Crystal, Space group, Functional, Remark, Bulk over shear modulus, Longitudinal sound speed [km/s], Transverse sound speed [km/s], Mean sound speed [km/s], Debye temperature [K], Minimum lattice thermal conductivity [W/(m K)]
Ta4Co4Si7, "I4/mmm, No. 139", r2SCAN, "metallic, and in good metals electrons carry most of the heat", 1.68, 6.51, 3.75, 4.17, 531, 1.4
Ca2Pd3Sn, "R-3m, No. 166", r2SCAN, "metallic, and in good metals electrons carry most of the heat", 2.58, 4.43, 2.24, 2.51, 274, 0.67
Ca3Mg2Cu2Sb4, P-3m1, r²SCAN+rVV10, -, 1.47, 4.62, 2.76, 3.05, 310, 0.66
CaCr3O(PO4)3, "P21/m, No. 11", r²SCAN+U, -, 1.86, 7.37, 4.13, 4.59, 603, 1.7
SrNi, "Cmcm, No. 63", r2SCAN, "metallic, and in good metals electrons carry most of the heat", 1.94, 3.47, 1.92, 2.14, 216, 0.47
Co2(TeO3)Cl2, P21/m, r²SCAN+U+rVV10, -, 2.26, 4.33, 2.28, 2.55, 299, 0.77
LaMoO4, "Cmcm, No. 63", r²SCAN+U, -, 2.08, 5.05, 2.73, 3.05, 366, 0.95
Mg3WPt12, "P4/mmm, No. 123", r2SCAN, "metallic, and in good metals electrons carry most of the heat", 2.38, 4.42, 2.29, 2.57, 309, 0.82
C34H24N6O10Zn2, "P-1, No. 2", r²SCAN+rVV10, -, 3.39, 3.75, 1.72, 1.94, 270, 0.87
Sc6P5, "C2/m, No. 12", r2SCAN, "metallic, and in good metals electrons carry most of the heat", 1.42, 7.24, 4.36, 4.82, 528, 1.2
LiYbAlF6, "P-31c, No. 163", r2SCAN, -, 2.00, 4.99, 2.74, 3.05, 398, 1.1
TaV2Pt, "Ama2, No. 40", r2SCAN, "metallic, and in good metals electrons carry most of the heat", 1.94, 5.29, 2.92, 3.26, 393, 1.0